Simulation summary

With rev-vdW-DF2//r2SCAN+rVV10, we obtain for the removal of one surface atom as AuCl3(g) on Au(100) slab, initially bare, with Cl surface coverage of 5.9 atoms per square nanometre (1.34 nm² cell) (remark: not checked against measurements; an upper bound) a ΔE_rem (minimum over sites found, any ligands supplied by the surface) of 4.19 eV. With r2SCAN meta-GGA, we obtain for In2O3 (Ia-3) with Y on 1.56% of the In sites (4.8×10²⁰ cm⁻³) (periodic array of neutral dopants, site beside 6 O, at the undoped r2SCAN lattice, a competing form, moved to the site beside 6 O, site symmetry -3) (remark: not checked against measurements) a ΔE relative to the preferred form with site symmetry 2 of 0.08 eV, an average bond length around Y of 2.255 Å and an Y off-centering distance of 0.00 Å. Calculations on a vacancy of Te in ZnTe [F-43m] (net spin 1 μB at charge +1 and 0 μB at charge 0) with HISS + one-dimensional multiphonon theory with HSE06 coupling (remark: one charge is never the lowest (negative U); one vibration describes it poorly; from an extrapolated curve; such values missed their lab check badly, and real capture can be far faster) yield a σp (direct multiphonon, 300 K, q = 0) of 1.2e-14 cm². Calculations on the bond scission of adsorbed CH3C(CH2)OH that gives CH3C(CH)OH* and H* on iridium (100) with rev-vdW-DF2 yield a dTS(C-H), breaking bond of 1.52 Å, a magnitude of the imaginary vibrational wavenumber at the saddle point, slab kept rigid of 793 cm-1, a net Bader charge on the adsorbate in the activated complex of -0.20 e and a zero-point vibrational energy correction to the forward reaction barrier of -0.13 eV. With harmonic transition-state theory on rev-vdW-DF2, we obtain for WO2Cl2* → WO2Cl* + Cl* on tetragonal WSi2(112), Si-terminated, 4.8 CH3 nm⁻² precoverage (1.24 nm² cell) (remark: this method missed its lab check on clean surfaces' barriers; the surface itself rearranges; the layer rearranges into a higher form than its reference, and a lower one may exist; the barrier may be far too high, as the path may not begin at the reactant's lowest pose; the saddle has no imaginary mode on a rigid slab; may be too fast, as any rise to the separated fragments isn't counted) a log10 of the rate constant of the forward reaction in s⁻¹ at 200 °C of 0.2, a log10 of the rate constant of the forward reaction in s⁻¹ at 300 °C of 2.5 and a log10 of the rate constant of the forward reaction in s⁻¹ at 400 °C of 4.0. Calculations on substitutional Nb at the Co site 4.3 Å below the Co/Si-terminated CoSi(100) surface with BEEF-vdW on rescaled rev-vdW-DF2 geometries (remark: the same calculation in rev-vdW-DF2 missed its lab check on pure metals; the clean slab may be magnetic) yield an energy to replace one cobalt atom with niobium, using solid niobium and ferromagnetic solid cobalt as reservoirs of 2.42 eV. Calculations on one impact of a neutral 25 eV Ar atom on α-cristobalite SiO2(101) with 4.9 single silanols per nm², after adding 4.9 HCl per nm² (incident along the normal, on a line that passes 1.69 Å from H 0.7 Å above the top and 1.79 Å from O at the top, slab at 0 K) with r2SCAN molecular dynamics (remark: not checked against measurements; one trajectory, not a mean) yield a final translational energy E_f of scattered Ar of 2.81 eV, a reflected Ar energy as a percentage of its incident energy of 11.2 %, a polar exit angle θf of scattered Ar, measured from the normal of 14 degrees and a deflection angle of the reflected Ar from its incoming direction of 166 degrees. Calculations on a C substitutional on O adjacent to a Si substitutional on Hf (C_O–Si_Hf) in baddeleyite-type hafnium oxide (charge -1, spin 1/2, on the O site with 4 Hf at a mean 2.20 Å, about C1 symmetry, nucleus: Hf with 6 O at 2.03 to 2.26 Å and 1 C at 2.38 Å, 2.38 Å from the atom with the most spin) with HSE06 hybrid DFT (remark: this charge is never the stable one; the isotropic part lacks core polarization) yield an isotropic hyperfine coupling constant of ¹⁷⁷Hf of 85.8 MHz and a ¹⁷⁷Hf anisotropic hyperfine parameter b (A∥ = a + 2b) of 10.0 MHz. With rev-vdW-DF2, we obtain for an ordered monolayer of the phosphonic acid C11H23O3P (R-PO(OH)2 → RPO3H* + H*, R = undec-10-enyl, H* on a surface anion) on clean rutile SnO2(110) (remark: not checked against measurements; sensitive to the slab's thickness; a small difference, which magnifies errors; at one density or more, not every molecule is bonded to the surface; at one density or more, protons moved, so the layer isn't quite the equation's product; at one density or more, a proton has passed between the heads, so the equation gives their average form) a differential reaction energy per molecule from 3.11 to 4.66 molecules/nm² (negative = favorable) of -1.8 eV. Calculations on an O atom (bonded to 1 In and 3 Ga; 2.94 Å from the defect) at an O vacancy holding one H (charge -1; as H on metal; the missing O was bonded to 1 In and 2 Ga; nearest metals In at 1.8 Å, Ga at 1.8 Å, Ga at 2.4 Å, Ga at 3.2 Å and Ga at 3.3 Å) in non-crystalline In–Ga–Zn oxide with [In]:[Ga]:[Zn] = 1:4:1 with r2SCAN meta-GGA (remark: not checked against measurements; a learned potential made the glass; metals trap two of the electrons, and in HSE06 such forms are almost never as stable as charge +1; without the cell's charged background, about 0.2 eV higher per unit of positive charge; with the core hole its sign may differ) yield an O 1s BE shift (initial state only) vs. mean O BE of the defect-free film of -0.11 eV and an initial-state O 1s core-level binding energy shift relative to the same atom in the defect-free structure of -0.09 eV. With DD-PBE0 on HSE06 geometries, we obtain for a Cd substitutional on Ga adjacent to a Fe substitutional on Ga (Cd_Ga–Fe_Ga) in wurtzite gallium nitride [P63mc, #186] (charge -1, spin 5/2, about Cs symmetry, nucleus: Ga with 4 N at 1.94 to 1.95 Å, 3.19 Å from the atom with the most spin, mean of 2 alike) a CQ(⁶⁹Ga) of -2.22 MHz and a N↑ − N↓ in the atom's Voronoi cell of 0.009 electrons. Calculations on an O atom (bonded to 2 Hf at 2.11 to 2.33 Å, 1 Zr at 2.21 Å and 1 La at 2.36 Å; bonded to the added La; 4.1 Å into the orthorhombic Hf0.5Zr0.5O2 from the electrode's outer plane that the polarization points away from) at La on Zr's site (2.9 Å into the orthorhombic Hf0.5Zr0.5O2 from the electrode's outer plane that the polarization points away from) in a stack of o-Hf0.5Zr0.5O2 layer with TiN(111) contacts on both sides and a surplus of 5.6 O atoms per nm² with LAK ΔSCF on r2SCAN geometries (remark: atoms' shifts narrowly missed their lab check; one small model of the interface; the oxide has a head-to-head domain wall) yield an O 1s binding energy shift with respect to the same atom without the defect of -0.36 eV. Calculations on an In vacancy with added 3 H near the interface of amorphous HfO2 on amorphous In2O3 (3.0 Å into the amorphous In2O3 from interface 1) with TASK (remark: one site in one model; the glass itself may hold the carrier; the same calculation in HSE06 missed its lab check) yield a thermodynamic charge-state transition energy (+2/0) measured from the valence band top of amorphous In2O3 of 0.40 eV. Calculations on a Si dangling bond back-bonded to three Si atoms near the HfSiO4/Si(001) interface (0.6 Å into the Si from interface 1, the upper (001) face of Si against HfSiO4, total charge 0, reaction: Si-H + HCl → Si-Cl + H2) with r2SCAN meta-GGA (remark: one path at one site in one model; not checked against measurements) yield an energy barrier from the initial state to the transition state of 0.41 eV, a reverse reaction barrier of 1.18 eV and a reaction energy of -0.77 eV. With r2SCAN + T-matrix and Boltzmann transport, we obtain for a Pt substitutional on Ga (Pt_Ga) in indium gallium zinc oxide [R3m, #160] (ordered model, neutral, 1 unpaired electron, 1e20 defects/cm³) (remark: this method missed its lab check; leaves out scattering by the defect's spin or reorientation; the real, disordered material conducts heat much less well) a mode-averaged phonon-defect scattering rate at ν = 0.5 THz of 0.095 ns⁻¹, a mode-averaged phonon-defect scattering rate at ν = 1 THz of 2.6 ns⁻¹, a mode-averaged phonon-defect scattering rate at ν = 1.5 THz of 78 ns⁻¹, a mode-averaged phonon-defect scattering rate at ν = 2 THz of 100 ns⁻¹, a mode-averaged phonon-defect scattering rate at ν = 3 THz of 57 ns⁻¹ and a mode-averaged phonon-defect scattering rate at ν = 4 THz of 72 ns⁻¹. With r2SCAN meta-GGA, we obtain for substitutional B adjacent to a native C interstitial (B_C–C_i) in carbon [Fd-3m, #227] (in its lowest form at each charge) (remark: the spin is unsure) a relaxation volume for q = -1, EF at the VBM of 12.7 Å^3, a V_rel (q = -1, EF = CBM) of 11.9 Å^3, a min. slope of formation energy vs. (001) biaxial tensile strain across orientational variants of the defect, q = -1, EF = VBM of -819 meV/%, a (dE_f/dε_∥)_max over orientations, (001) biaxial strain, tension positive, q = -1, EF = E_VBM of -276 meV/%, a rate of change of the formation energy with uniaxial-stress tensile strain along [110], q = -1, Fermi energy at the valence band edge, lowest value over orientations of -417 meV/% and an upper limit over orientations of the formation energy vs. tensile strain slope, uniaxial stress along [110], charge -1, Fermi energy at the valence band edge of -133 meV/%. Calculations on IrF6_ad on the IrAl(110) facet terminated by both Al and Ir and already bearing CH3 at a surface density of 6.8 nm⁻² (1.02 nm² cell) with rev-vdW-DF2 (remark: an adsorbed state may be short-lived) yield a net charge of the adsorbed species by Bader analysis of -2.31 e, a work function change upon adsorption, ΔΦ of 1.59 eV and a wavenumber of the stiffest harmonic adsorbate mode of 617 cm-1. Calculations on V_N near the interfaces of Si3N4 on polar-terminated Al0.25Ga0.75N (1.5 Å into the amorphous Si3N4 from interface 1, the metal face, (0001), of Al0.25Ga0.75N against Si3N4, at a site bonded to 1 Ga + 2 Si) with TASK (remark: one site in one model; the defect moves or rebonds away from this site; not converged with the cell's size; the same calculation in HSE06 missed its lab check) yield an effective correlation energy U_eff at charge state 0 of -0.50 eV. With r2SCAN+rVV10, we obtain for the reaction Mg(OCH3)* + F* + CH3OH(g) → Mg(OCH3)2* + HF(g) at a top Mg atom (originally bonded to 5 F) on (110) MgF2 (1.58 nm² cell) (remark: not checked against measurements; a state may be metastable) a reaction energy of ligand uptake of 0.70 eV. Calculations on the reaction Al-O + H2 → Al-H + H-O of one molecule with one Al-O bond in LaAlO3 (amorphous) (at one 1.78 Å bond picked as typical, with the attacked Al bonded to 4 O, and the leaving O to 2 Al and 1 La at angles of 114° and 122° to the bond, at the transition state) with r2SCAN+rVV10 (remark: a learned potential made the glass; other bonds change too) yield a magnitude of the imaginary frequency with all other glass atoms fixed of 281 cm-1, an Al···O separation of the attacked centre and the leaving atom of 2.81 Å, an Al(attacked)–H(attacking, from the molecule) distance of 1.78 Å, a distance between the molecule's attacking and transferred hydrogen atoms of 0.83 Å and a d(O_leaving–H_transferred) of 1.53 Å. With HSE06 ΔSCF on r2SCAN+rVV10 geometries, we obtain for an S atom (bonded to 2 C) of intact adsorbed thiophene on bare Ge(100) in the p(2×2) buckled-dimer reconstruction (coverage 0.78 per nm²) (remark: not checked against measurements; less sure, as electrons probably drifted into a level that the hole pulls down) a core-level S 2p3/2 binding-energy shift (relative to S bonded to 2 C in gaseous thiophene) of -2.41 eV. With optB88-vdW//rev-vdW-DF2, we obtain for atomic H adsorbate on Si-terminated CoSi2(111) with a preadsorbed Si density of 6.1 per nm² (1.49 nm² cell) (remark: the same calculation in rev-vdW-DF2 missed its lab check on clean surfaces; the surface itself rearranges; the clean surface's cell may differ in width) an adsorption energy relative to that on the clean surface (positive = destabilized) of -0.24 eV. With harmonic transition-state theory on optB88-vdW//rev-vdW-DF2, we obtain for Mo(PF3)6* → Mo(PF3)5* + PF3* on tetragonal MoSi2(112) (Si-terminated) with 2.4 Cl/nm² preadsorbed (1.65 nm² cell) (remark: the same calculation in rev-vdW-DF2 missed its lab check on clean surfaces' barriers; may be too fast, as any rise to the separated fragments isn't counted) a log10 of the rate constant of the forward reaction in s⁻¹ at 200 °C of -1.8, a log10 of the rate constant of the forward reaction in s⁻¹ at 300 °C of 0.9, a log10 of the rate constant of the forward reaction in s⁻¹ at 400 °C of 2.8 and a log10 of the reactive sticking coefficient at 300 °C, neglecting site blocking by the layer of -9.6. With RPBE//rev-vdW-DF2, we obtain for the reaction Ru(CH3)Cp(CO)2* → Ru(CH3)Cp(CO)* + CO* on Ru(0001) precovered with 10.1 H per nm² (1.59 nm² cell) (remark: the search may have missed a lower arrangement of the layer) a forward activation barrier from the adsorbed reactant of 0.12 eV, an ETS relative to the gas-phase reactant of 0.08 eV and a ΔΔE_TS (covered − clean, each vs. gas phase) of 0.51 eV. With PBEsol at r2SCAN's lattice, we obtain for a B substitutional on Si adjacent to a missing Si atom (B_Si–v_Si) in zinc blende SiGe (an ordered alloy, charge 0, Cs symmetry, local vibrational mode: the 3rd highest of 3, mainly a stretch of Ge-B) (remark: the cell may be too small; may depend on the cell's size and k-points) a harmonic vibrational wavenumber of 490 cm-1. Calculations on a Ga substitutional on Zr adjacent to a Sc substitutional on Zr (Ga_Zr–Sc_Zr) in baddeleyite (zirconia) (charge -1, spin 1/2, about C1 symmetry, nucleus: Ga with 6 O at 1.92 to 2.11 Å, part of the defect, 2.11 Å from the atom with the most spin) with DD-PBE0 on HSE06 geometries (remark: this charge is never the stable one) yield a CQ(⁶⁹Ga) of 20.3 MHz and a N↑ − N↓ in the atom's Voronoi cell of -0.007 electrons. Calculations on an O atom (bonded to 1 In, 1 Ga and 1 Zn; 3.24 Å from the defect) at an O vacancy (charge +2; the missing O was bonded to 2 In, 1 Ga and 1 Zn; nearest metals In at 2.5 Å, Zn at 2.5 Å, In at 2.6 Å, Ga at 3.1 Å and Ga at 3.1 Å) in non-crystalline In–Ga–Zn oxide with [In]:[Ga]:[Zn] = 3:2:1 with HSE06 on r2SCAN geometries (remark: such values missed their lab check; a learned potential made the glass) yield a ¹⁷O quadrupolar coupling constant C_Q of 3.23 MHz. Calculations on an O atom (bonded to 2 Si at 1.67 Å with an angle of 164°; 2.7 Å from the defect's centre; 2.8 Å into the amorphous SiO2 from the Si/SiO2 interface at the channel's lower face) at interstitial H (charge +1; 2.8 Å into the amorphous SiO2 from the SiO2/Hf0.5Zr0.5O2 interface nearest the channel's lower face) in a stack of Hf0.5Zr0.5O2 on SiO2/Si(001) with PBEsol ΔSCF on HSE06 geometries (remark: atoms' shifts narrowly missed their lab check; one small model of the interface) yield an O 1s binding energy shift with respect to the same atom without the defect of 0.33 eV, an O 1s chemical shift due to initial-state effects, relative to the same atom in the defect-free system of 0.36 eV and an O 1s ΔBE, final-state part (with defect minus without, same atom) of -0.03 eV. With PBEsol ΔSCF on r2SCAN geometries, we obtain for a Cu substitutional on Ga adjacent to an O substitutional on As (Cu_Ga–O_As) in zinc blende gallium arsenide [F-43m, #216] (charge -1, atom: O with 3 Ga at 2.01 Å, part of the defect) (remark: such values missed their lab check; one k-point can split like atoms by about 0.3 eV; less sure, as charge may have moved towards the hole) an O 1s BE shift referenced to the oxygen-on-arsenic defect with charge +1 of -0.40 eV. With LC-ωPBE-D3(BJ)/SMD//B3LYP-D4, we obtain for the aqueous cleavage of the Si-N bond of Si(NH2)(OH)2-NHSiH3 (a cluster model of silicon nitride) by H3PO4 with H3O⁺ (3 further explicit waters, etchant at 1 mol/L, its parts already together, associative path) (remark: this method missed its lab check; the change with temperature is unreliable; probably overstates the barrier, as another protonated group would leave first; ωB97M-V's Si-N barriers are far below those from measured etch rates) a common logarithm of the transition-state theory (TST) rate per bond per second with 1 molar pre-associated etchant at 80 °C of 9.9 and a common logarithm of the transition-state theory (TST) rate per bond per second with 1 molar pre-associated etchant at 160 °C of 10.5. Calculations on ruthenium substituting for Sc at the Σ3 (112)[1-10] symmetric tilt grain boundary in L1₂ Al3Sc (0.61 solute atoms per nm²) with DFT (PBEsol) (remark: not checked against measurements) yield a segregation energy from the same sort of site in bulk Al3Sc (negative if bound) at the most stable site of -1.40 eV. Calculations on a F substitutional on O adjacent to a Mg substitutional on Ti (F_O–Mg_Ti) in tetragonal strontium titanate [I4/mcm, #140] (charge 0, spin 1/2, on the O site with 4 Sr and 2 Ti at a mean 2.49 Å, about C1 symmetry, nucleus: O with 1 Ti at 2.02 Å, 1 Mg at 2.04 Å and 3 Sr at 2.72 to 2.83 Å, with the most spin) with HSE06 hybrid DFT (remark: this charge is never the stable one; some of the distortion may be the host's own) yield a ¹⁷O HFC principal value Aii (lowest in magnitude) of 71.2 MHz, a ¹⁷O HFC principal value Aii (second largest in magnitude) of 72.3 MHz, an oxygen-17 hyperfine interaction tensor eigenvalue farthest from zero of -259 MHz and a core correction A1c to the ¹⁷O Fermi-contact hyperfine coupling of 94.4 MHz.